Formula, Space group, System, Method, Result
O8 P2 Sr1 Ti1, C2/c, at a temperature of 600 K, r²SCAN, lattice thermal conductivity along the a axis 1.3 W/(m K); κL along b 2.1 W/(m K); κph ∥ c 1.7 W/(m K)
Ca1 Mg2 Se3, Immm, -, r²SCAN, average on-site force constant of Ca 94 N/m; average on-site force constant of Mg 53 N/m; average on-site force constant of Se 89 N/m